Simulation summary

With transition-state theory on HSE06-D3(BJ)//r2SCAN+rVV10, we obtain for the etch step (*N)2(*NH)SiF + FNO(g) → (*N)2SiF2 + *NH(NO) (FNO breaking the Si-N back bond (to *NH)) on (0001) surface of β-Si3N4 terminated by F (6.0 nm⁻²) and NH (6.0 nm⁻²) (periodic slab with a lateral area of 1.50 nm²) (remark: r2SCAN+rVV10 missed its lab check on barriers; a lower path may exist; this method's largest rise lies between other states) a log10 of the rate of passage through the TS in s⁻¹ per free site from the gas-phase reactant at 1 Torr and 25 °C of -17.4, a log10 of the rate of passage through the TS in s⁻¹ per free site from the gas-phase reactant at 1 Torr and 250 °C of -9.9, a log10 of the rate of passage through the TS in s⁻¹ per free site from the gas-phase reactant at 1 Torr and 600 °C of -5.7, a log₁₀ of the surface reaction rate constant k (s⁻¹) from the adsorbed state at 25 °C of -10.6, a log₁₀ of the surface reaction rate constant k (s⁻¹) from the adsorbed state at 250 °C of -1.7 and a log₁₀ of the surface reaction rate constant k (s⁻¹) from the adsorbed state at 600 °C of 3.0.
With transition-state theory on rev-vdW-DF2//r2SCAN+rVV10, we obtain for the etch step (*CH2)SiF(CH3)2 + H2O(g) → *CH3 + SiF(CH3)2(OH)(g) (H2O breaking the last Si-C back bond) on α-cristobalite SiO2(101) surface with 4.9 single silanols/nm² (periodic slab with a lateral area of 1.63 nm²) (remark: r2SCAN+rVV10 missed its lab check on barriers) a log10 of the rate of passage through the TS in s⁻¹ per free site from the gas-phase reactant at 1 Torr and 25 °C of -22.5, a log10 of the rate of passage through the TS in s⁻¹ per free site from the gas-phase reactant at 1 Torr and 250 °C of -11.8, a log10 of the rate of passage through the TS in s⁻¹ per free site from the gas-phase reactant at 1 Torr and 600 °C of -6.0, a log₁₀ of the surface reaction rate constant k (s⁻¹) from the adsorbed state at 25 °C of -20.3, a log₁₀ of the surface reaction rate constant k (s⁻¹) from the adsorbed state at 250 °C of -6.0 and a log₁₀ of the surface reaction rate constant k (s⁻¹) from the adsorbed state at 600 °C of 1.6.
Calculations on the etch step (*Ge)GeH2Cl + H2O(g) → *GeH + GeH2Cl(OH)(g) (H2O breaking the last Ge-Ge back bond) on Ge(111), with one H on each top Ge atom (1.25 nm² cell) with transition-state theory on HSE06-D3(BJ)//r2SCAN+rVV10 with a CCSD(T) cluster correction (remark: r2SCAN+rVV10 missed its lab check on barriers) yield a log10 of the rate of passage through the TS in s⁻¹ per free site from the gas-phase reactant at 1 Torr and 25 °C of -26.3, a log10 of the rate of passage through the TS in s⁻¹ per free site from the gas-phase reactant at 1 Torr and 250 °C of -14.2, a log10 of the rate of passage through the TS in s⁻¹ per free site from the gas-phase reactant at 1 Torr and 600 °C of -7.7, a log₁₀ of the surface reaction rate constant k (s⁻¹) from the adsorbed state at 25 °C of -19.9 and a log₁₀ of the surface reaction rate constant k (s⁻¹) from the adsorbed state at 250 °C of -6.9.
Calculations on the etch step (*Si)3Si(CH3) + HF(g) → (*Si)2SiF(CH3) + *SiH (HF breaking the Si-Si back bond) on Si(111), with one H on each top Si atom (1.15 nm² cell) with transition-state theory on HSE06-D3(BJ)//r2SCAN+rVV10 (remark: r2SCAN+rVV10 missed its lab check on barriers; a lower path may exist) yield a log10 of the rate of passage through the TS in s⁻¹ per free site from the gas-phase reactant at 1 Torr and 25 °C of -30.8, a log10 of the rate of passage through the TS in s⁻¹ per free site from the gas-phase reactant at 1 Torr and 250 °C of -16.3, a log10 of the rate of passage through the TS in s⁻¹ per free site from the gas-phase reactant at 1 Torr and 600 °C of -8.5 and a log₁₀ of the surface reaction rate constant k (s⁻¹) from the adsorbed state at 25 °C of -24.6.